When Ga$_3$P$_2$As [P$\bar{4}$m2] is calculated with PBE0@PBE, the calculated band gap is 2.71 eV.
We ran r2SCAN meta-GGA on WNbSi$_4$ [Cmme] and found that its density of states within about 0.4 eV of the Fermi level is 0.238 states/eV per atom.
We ran DFT (PBEsol) on CdMnTe2 [Cm] (+3.6% uniaxial strain along [010], other dimensions held) and found that its mean distance to the nearest neighbour is 2.729 Å, its shortest distance from Mn to its first shell of neighbours is 2.699 Å and its longest distance from Mn to its first shell of neighbours is 2.752 Å.
We ran HSE06@PBE on an isolated sheet of TlI and found that its calculated band gap is 3.31 eV.
When CoNi$_3$Si$_8$ [Pm$\bar{3}$m] (+1% biaxial strain in the (001) plane, other dimensions held) is calculated with SevenNet-0 (machine-learned potential), the energy relative to the unstrained cell is 2.504 meV/atom and the mean in-plane stress, positive in tension is 2.986 GPa.
When rorisite (CaFCl) (+3.6% biaxial strain in the (100) plane, other dimensions held) is calculated with DFT (PBE), the mean electron mass is 0.55 m_e.
We ran DFT (PBE) on CaFeCoP$_2$ [I$\bar{4}$m2] and found that its density is 5.029 g/cm³, its mean distance to the nearest neighbour is 2.373 Å, its lattice constant a is 3.789 Å, its lattice constant c is 9.973 Å and its mean distance from the P site to its 4 nearest neighbours is 2.216 Å.
We ran DFT (PBEsol) on HfSn$_3$O$_8$ [Pmmm] (+4.5% biaxial strain in the (010) plane, other dimensions held) (remark: without LO-TO splitting) and found that its top optical phonon is 685 cm-1.